- polar tetragonal (P4mm) PbTiO3(001) slab between the (001) faces of two short-circuited platinum electrodes, 17 cation planes thick, ending in TiO2, fcc Pt strained to fit the film, abrupt single-domain model, with Al in place of all the outermost cations at its top interface, polarized toward the top interface, reached by spontaneous reversal from the opposite polarity, at the interface that the polarization points away from: r2SCAN+rVV10 (remark: not checked against measurements; the film reconstructed here) areal density of contacts from the film's O to the electrode's Pt 13.3 per nm², shortest length of contacts from the film's O to the electrode's Pt 2.08 Å, mean length of contacts from the film's O to the electrode's Pt 2.08 Å, areal density of contacts from the film's Ti to the electrode's Pt 26.6 per nm², shortest length of contacts from the film's Ti to the electrode's Pt 3.02 Å, mean length of contacts from the film's Ti to the electrode's Pt 3.02 Å